Compound & Symmetry & System & Method & Result \\
\hline
CoNiSn2 & Pmm2 & - & GGA-PBEsol & density of states within about 0.2 eV of the Fermi energy 0.599 states/eV per atom; ⟨v_F⟩ 2.958 10⁵ m/s; near-E_F spin polarization -51.35 %; maximum site-projected spin moment 0.482 Bohr magnetons \\
ordered Ta0.4Nb0.6C & P-6m2, No. 187 & lattice parameters set to Ta2Nb3N5 values & GGA-PBE & density of states within about 0.2 eV of the Fermi energy 0.725 states/eV per atom \\
A15 Mo3Ga & - & at p = 4.5 GPa & WC & density of states within about 0.2 eV of the Fermi energy 0.457 states/eV per atom \\
VMoSiN & R3m, No. 160 & at p = 1.5 GPa & WC & density of states within about 0.2 eV of the Fermi energy 0.669 states/eV per atom; ⟨v_F⟩ 3.279 10⁵ m/s \\
hexagonal nickel antimonide & - & biaxially strained by +2% in the (0001) plane, cell otherwise fixed & r²SCAN & density of states within about 0.2 eV of the Fermi energy 0.524 states/eV per atom; ⟨v_F⟩ 5.988 10⁵ m/s; strain energy 11.78 meV atom⁻¹; average in-plane stress (tensile positive) 5.256 GPa \\
WTaSe2Te2 & P-6m2, No. 187 & ε_[1-100] = +1.6%, uniaxial & DFT-LDA & density of states within about 0.2 eV of the Fermi energy 0.549 states/eV per atom \\
ReNbTe4 & P-6m2, No. 187 & at p = 4 GPa & rev-vdW-DF2 & density of states within about 0.2 eV of the Fermi energy 0.816 states/eV per atom \\
BaTi2HfO6 & R32, No. 155 & at p = 6 GPa & GGA-PBEsol & density of states within about 0.2 eV of the Fermi energy 0.442 states/eV per atom; near-E_F spin polarization 25.72 %; maximum site-projected spin moment 0.481 Bohr magnetons \\